Computed values

With transition-state theory on RPBE//r2SCAN+rVV10, we obtain for the reaction O-WF5* + iPrOH → O-WF4(OiPr)* + HF (co-reactant's ligand exchange; following O-H* + WF6 → O-WF5* + HF; the grafted W is bonded to one O of the surface) on OH-terminated α-cristobalite SiO₂(101) with 4.9 OH nm⁻² as single silanols (1.63 nm² supercell) (remark: r2SCAN+rVV10 missed its lab check on barriers) a log10 of the reaction rate per free site (s⁻¹) from the gas phase at 1 Torr and 100 °C of -14.5, a log10 of the reaction rate per free site (s⁻¹) from the gas phase at 1 Torr and 200 °C of -11.4, a log10 of the reaction rate per free site (s⁻¹) from the gas phase at 1 Torr and 300 °C of -9.4, a log10 of the reaction rate per free site (s⁻¹) from the gas phase at 1 Torr and 400 °C of -7.9, a log_10 k(100 °C) for barrier crossing by the adsorbed reactant (k in s⁻¹) of -6.4 and a log_10 k(200 °C) for barrier crossing by the adsorbed reactant (k in s⁻¹) of -2.5.